Hf2ZrTaN4 [Pmm2, #25]; DFT-HSE06; near-Fermi-level density of states (DOS, window half-width ≈ 0.2 eV) 0.308 states/eV per atom
WVS3Te [P3m1, #156]; DFT-r2SCAN; near-Fermi-level density of states (DOS, window half-width ≈ 0.2 eV) 0.258 states/eV per atom; near-E_F spin polarization -18.40 %; max. atomic spin moment m_s 1.089 Bohr magnetons
GdIr2Ga2 [I4/mmm, #139], +2% uniaxial strain parallel to [001]; WC; near-Fermi-level density of states (DOS, window half-width ≈ 0.2 eV) 0.573 states/eV per atom; near-E_F spin polarization -10.40 %; max. atomic spin moment m_s 6.965 Bohr magnetons
YPO2F2 [P-4m2, #115]; DFT-r2SCAN; near-Fermi-level density of states (DOS, window half-width ≈ 0.2 eV) 0.143 states/eV per atom
CaCr2As2 [P-3m1]; DFT (LDA) (remark: not the ground state; doubtful: it relaxed to a cell whose proportions differ from the given one's by over 8%); near-Fermi-level density of states (DOS, window half-width ≈ 0.2 eV) 0.816 states/eV per atom; near-E_F spin polarization 50.47 %; max. atomic spin moment m_s 0.515 Bohr magnetons
SrPt2GeAl [I-4m2, #119]; DFT-r2SCAN; near-Fermi-level density of states (DOS, window half-width ≈ 0.2 eV) 0.440 states/eV per atom; intraband plasma frequency ω_p (isotropic average) 5.522 eV; free-carrier plasma energy in the ab plane 6.343 eV; c-axis Drude plasma frequency 3.316 eV; orientation-averaged ρλ product 12.13 10⁻¹⁶ Ω m²; basal-plane ρλ 9.187 10⁻¹⁶ Ω m²
NbGeP [P4/nmm, #129]; DFT-r2SCAN; near-Fermi-level density of states (DOS, window half-width ≈ 0.2 eV) 0.259 states/eV per atom
In3Al2N3As2 [R3m, #160], pressurized to 1.5 GPa; DFT-HSE06; near-Fermi-level density of states (DOS, window half-width ≈ 0.2 eV) 0.056 states/eV per atom
Zr3Ti3Ge2As [P-62m, #189], +1% isotropic strain within the (0001) plane; r2SCAN+D3(BJ); near-Fermi-level density of states (DOS, window half-width ≈ 0.2 eV) 0.351 states/eV per atom; energy difference ΔE with respect to the unstrained lattice 2.250 meV/atom; direction-averaged in-plane stress σ_ip (positive for tension) 2.274 GPa
PdPtTe2 [Pmmm, #47]; DFT-HSE06; near-Fermi-level density of states (DOS, window half-width ≈ 0.2 eV) 0.084 states/eV per atom
Ni3In2Ge [P6/mmm, #191], -0.8% isotropic strain within the (11-20) plane; DFT-PBEsol; near-Fermi-level density of states (DOS, window half-width ≈ 0.2 eV) 0.562 states/eV per atom; energy difference ΔE with respect to the unstrained lattice 1.314 meV/atom; direction-averaged in-plane stress σ_ip (positive for tension) -1.627 GPa
Mo3Ru2Cu3 [Amm2, #38]; DFT-r2SCAN; near-Fermi-level density of states (DOS, window half-width ≈ 0.2 eV) 0.786 states/eV per atom
Zr4CuZn [P4/mmm, #123]; OFR2; near-Fermi-level density of states (DOS, window half-width ≈ 0.2 eV) 0.870 states/eV per atom
trigonal BaSi2 [P-3m1, #164]; DFT-HSE06; near-Fermi-level density of states (DOS, window half-width ≈ 0.2 eV) 0.250 states/eV per atom; mean Fermi speed 6.819 10⁵ m/s
TiTa2Si2C5 [P3m1, #156]; AM05; near-Fermi-level density of states (DOS, window half-width ≈ 0.2 eV) 0.344 states/eV per atom
Mg2Cd [C2/c], on the lattice of Mg2Rh; HISS; near-Fermi-level density of states (DOS, window half-width ≈ 0.2 eV) 0.217 states/eV per atom
SnGe [P-3m1], +1.6% biaxial strain in the (0001) plane, other dimensions held; BEEF-vdW; near-Fermi-level density of states (DOS, window half-width ≈ 0.2 eV) 0.236 states/eV per atom; mean Fermi speed 3.581 10⁵ m/s; energy difference ΔE with respect to the unstrained lattice 4.391 meV/atom; direction-averaged in-plane stress σ_ip (positive for tension) 1.375 GPa
TaRh2B4 [Immm], +1.5% uniaxial strain along [001]; HISS; near-Fermi-level density of states (DOS, window half-width ≈ 0.2 eV) 0.166 states/eV per atom; energy difference ΔE with respect to the unstrained lattice 3.305 meV/atom; uniaxial stress σ (positive in tension) 7.585 GPa
Hf2TiN [Immm]; DFT (LDA); near-Fermi-level density of states (DOS, window half-width ≈ 0.2 eV) 0.627 states/eV per atom; mean Fermi speed 3.340 10⁵ m/s
CrRh5 [Cmmm, #65]; PBEsol+SOC; near-Fermi-level density of states (DOS, window half-width ≈ 0.2 eV) 0.965 states/eV per atom; max. atomic spin moment m_s 1.286 Bohr magnetons; magnitude of the largest atomic orbital magnetic moment 0.013 Bohr magnetons
ZrNbAlC [P6_3mc, #186]; LDA+SOC; near-Fermi-level density of states (DOS, window half-width ≈ 0.2 eV) 0.330 states/eV per atom
Zr6PdIn [Pm-3, #200]; DFT (LDA); near-Fermi-level density of states (DOS, window half-width ≈ 0.2 eV) 1.117 states/eV per atom
Ti6GaSb [Pm-3, #200]; DFT-PBEsol; near-Fermi-level density of states (DOS, window half-width ≈ 0.2 eV) 1.469 states/eV per atom; shear modulus (VRH average) 51.80 GPa; VRH Young's modulus 136.8 GPa; elastic modulus C11 222.7 GPa; elastic modulus C12 79.01 GPa; elastic modulus C44 41.51 GPa
W4AlGe [I422, #97], with the lattice vectors of Ta4AlGe; r2SCAN+SOC; near-Fermi-level density of states (DOS, window half-width ≈ 0.2 eV) 0.712 states/eV per atom